DFT results

Q: What does r2SCAN+rVV10 with HSE06 band edges give for Fm-3m NaCl(110) on I-42d AgGaS2(101)?
A: The valence-band edge of the film above that of the substrate is -2.19 eV and the conduction-band edge of the film above that of the substrate is 2.22 eV.

Q: What does r2SCAN+rVV10 with HSE06 band edges give for Fm-3m KH(100) on Pm-3m BaSnO3(100)?
A: The valence-band edge of the film above that of the substrate is -0.342 eV and the conduction-band edge of the film above that of the substrate is 1.58 eV.

Task: estimate the r2SCAN+rVV10 with HSE06 band edges result for 4H SiC(101̄0)/GdVO₄(110) (remark: 4f levels left out).
Answer: valence-band edge of the film above that of the substrate 2.41 eV and conduction-band edge of the film above that of the substrate 1.09 eV

Q: What does r2SCAN+rVV10 with HSE06 band edges give for hexagonal ZnS(101̄0) [4H polytype]/Bi₂O₂S(011), coincidence cell 2?
A: The valence-band edge of the film above that of the substrate is 0.0561 eV and the conduction-band edge of the film above that of the substrate is 2.16 eV.

Task: estimate the r2SCAN+rVV10 with HSE06 band edges result for CaWO₄(112)/In₂Se₃(101̄0).
Answer: valence-band edge of the film above that of the substrate -2.71 eV and conduction-band edge of the film above that of the substrate 1.01 eV

Task: estimate the r2SCAN+rVV10 with HSE06 band edges result for NaBr(100)/BaBiO₃(010), coincidence cell 3.
Answer: valence-band edge of the film above that of the substrate -1.63 eV and conduction-band edge of the film above that of the substrate 3.12 eV

Q: What does r2SCAN+rVV10 with HSE06 band edges give for CdCl₂(0001)/Ge(111)?
A: The valence-band edge of the film above that of the substrate is -4.00 eV and the conduction-band edge of the film above that of the substrate is 0.190 eV.

Q: What does r2SCAN+rVV10 with HSE06 band edges give for Na₂S(110)/c-BN(110)?
A: The valence-band edge of the film above that of the substrate is 0.416 eV and the conduction-band edge of the film above that of the substrate is -1.79 eV.

Q: What does r2SCAN+rVV10 with HSE06 band edges give for AlSb(110)/ZnSe(100)?
A: The valence-band edge of the film above that of the substrate is 1.06 eV and the conduction-band edge of the film above that of the substrate is 0.277 eV.

Q: What does r2SCAN+rVV10 with HSE06 band edges give for ZnTe(110)/cubic GeTe(110)?
A: The valence-band edge of the film above that of the substrate is -0.629 eV and the conduction-band edge of the film above that of the substrate is 1.12 eV.

Q: What does r2SCAN+rVV10 with HSE06 band edges give for LaCuOS(102)/cubic CdS(110)?
A: The valence-band edge of the film above that of the substrate is 0.940 eV and the conduction-band edge of the film above that of the substrate is 1.69 eV.

Task: estimate the r2SCAN+rVV10 with HSE06 band edges result for MgI₂(011̄1)/orthorhombic CsPbBr₃(010).
Answer: valence-band edge of the film above that of the substrate -0.306 eV and conduction-band edge of the film above that of the substrate 2.17 eV

Q: What does r2SCAN+rVV10 with HSE06 band edges give for cubic CdS(110)/KSmS₂(101̄4) (remark: 4f levels left out)?
A: The valence-band edge of the film above that of the substrate is 0.169 eV and the conduction-band edge of the film above that of the substrate is -0.812 eV.

Task: estimate the r2SCAN+rVV10 with HSE06 band edges result for trigonal Si₃N₄(101̄0)/BiGaO₃(001).
Answer: valence-band edge of the film above that of the substrate 0.287 eV and conduction-band edge of the film above that of the substrate 3.49 eV

Task: estimate the r2SCAN+rVV10 with HSE06 band edges result for CdTe(110)/BaTe(100).
Answer: valence-band edge of the film above that of the substrate 0.201 eV and conduction-band edge of the film above that of the substrate -0.551 eV

Task: estimate the r2SCAN+rVV10 with HSE06 band edges result for BaO(100)/Sr₂TiO₄(001).
Answer: valence-band edge of the film above that of the substrate 0.629 eV and conduction-band edge of the film above that of the substrate 0.321 eV

Q: What does r2SCAN+rVV10 with HSE06 band edges give for MgBr₂(0001)/ThS₂(011), coincidence cell 2?
A: The valence-band edge of the film above that of the substrate is -1.85 eV and the conduction-band edge of the film above that of the substrate is 1.96 eV.

Task: estimate the r2SCAN+rVV10 with HSE06 band edges result for InAs(100)/LaP(100).
Answer: valence-band edge of the film above that of the substrate 0.239 eV and conduction-band edge of the film above that of the substrate 0.455 eV

Q: What does r2SCAN+rVV10 with HSE06 band edges give for hexagonal CdS(0001)B/Bi₂Se₃O₁₀(100), coincidence cell 2?
A: The valence-band edge of the film above that of the substrate is 2.24 eV and the conduction-band edge of the film above that of the substrate is -0.260 eV.

Task: estimate the r2SCAN+rVV10 with HSE06 band edges result for KF(100)/CuAlS₂(101).
Answer: valence-band edge of the film above that of the substrate -2.35 eV and conduction-band edge of the film above that of the substrate 2.91 eV

Q: What does r2SCAN+rVV10 with HSE06 band edges give for F-43m CdTe(110) on R-3m CdCl2(0001)?
A: The valence-band edge of the film above that of the substrate is 3.34 eV and the conduction-band edge of the film above that of the substrate is -0.228 eV.

Task: estimate the r2SCAN+rVV10 with HSE06 band edges result for hexagonal MoTe₂(0001)/trigonal Pr₂O₃(0001) (remark: 4f levels left out).
Answer: valence-band edge of the film above that of the substrate 1.63 eV and conduction-band edge of the film above that of the substrate -2.35 eV

Task: estimate the r2SCAN+rVV10 with HSE06 band edges result for F-43m ZnS(110) on P3121 Te(10-10).
Answer: valence-band edge of the film above that of the substrate -1.62 eV and conduction-band edge of the film above that of the substrate 1.37 eV

Task: estimate the r2SCAN+rVV10 with HSE06 band edges result for R-3m Cs2O(0001) on Pnma Bi2S3(100).
Answer: valence-band edge of the film above that of the substrate 1.50 eV and conduction-band edge of the film above that of the substrate 2.14 eV